Zr₂Sn [Pnma] | DFT (r2SCAN) | total DOS at the Fermi energy calculated with SOC: 0.78 per eV per atom
LaBi₂Cu₂O₄Te₂ [I4/mmm] | r2SCAN+rVV10 | total DOS at the Fermi energy calculated with SOC: 0.18 per eV per atom
Pt4Cu2Ga [P1] | DFT (r2SCAN) | total DOS at the Fermi energy calculated with SOC: 0.40 per eV per atom
MgPtAuZn [I4̄m2] | DFT (r2SCAN) | total DOS at the Fermi energy calculated with SOC: 0.38 per eV per atom
Dy₄BIBr₄ [C2/m] | r2SCAN+rVV10 | total DOS at the Fermi energy calculated with SOC: 0.38 per eV per atom
Y₂Sb [I4/mmm] | r2SCAN+rVV10 | total DOS at the Fermi energy calculated with SOC: 0.83 per eV per atom
CrPd₉Bi₂ [P4/mmm] | DFT (r2SCAN) | total DOS at the Fermi energy calculated with SOC: 0.55 per eV per atom
PrOs₄P₁₂ [Im3̄] | DFT (r2SCAN) | total DOS at the Fermi energy calculated with SOC: 0.29 per eV per atom